First-principles data

| crystal | symmetry | method | result |
|---|---|---|---|
| monoclinic FeNi4Ir2 | C2/m, No. 12 | r2SCAN meta-GGA | d_NN(Ni–Ni) 2.48 Å; NN Ni–Ir separation 2.50 Å; NN Fe–Ir separation 2.58 Å |
| monoclinic BiCrCl6 | C2, No. 5 | r²SCAN+U+rVV10 | NN Cr–Cl separation 2.36 Å; NN Bi–Cl separation 2.70 Å |
| LaSn2S4 | Cmcm | r²SCAN+rVV10 | NN Sn–S separation 2.70 Å; NN La–S separation 2.85 Å |
| cubic MgTiAg2 | Fm-3m, No. 225 | r2SCAN meta-GGA | NN Mg–Ag separation 2.83 Å; NN Ti–Ag separation 2.83 Å |
| tetragonal RhZn2 | I41/amd, No. 141 | r2SCAN meta-GGA | d_NN(Zn–Zn) 2.53 Å; NN Rh–Zn separation 2.56 Å |
| monoclinic Hf5In2 | C2/m, No. 12 | r2SCAN meta-GGA | NN Hf–In separation 3.07 Å; d_NN(Hf–Hf) 3.08 Å |
| hexagonal V6Zn2C | P-62m, No. 189 | r2SCAN meta-GGA | NN V–C separation 2.16 Å; NN V–Zn separation 2.57 Å |
| orthorhombic AlSbO3 | P212121, No. 19 | r²SCAN+rVV10 | NN Al–O separation 1.70 Å; NN Sb–O separation 1.89 Å |
| La4Ga2N | C2/m | r2SCAN meta-GGA | NN La–N separation 2.59 Å; d_NN(Ga–Ga) 2.68 Å |
| L21 Fe2NbAl | - | r2SCAN meta-GGA | NN Fe–Al separation 2.54 Å; NN Fe–Nb separation 2.54 Å |
| orthorhombic PtAu5 | Cmmm, No. 65 | r2SCAN meta-GGA | d_NN(Au–Au) 2.83 Å; NN Pt–Au separation 2.83 Å |
| AuI5 | C2/c | r²SCAN+rVV10 | NN Au–I separation 2.65 Å; d_NN(I–I) 2.92 Å |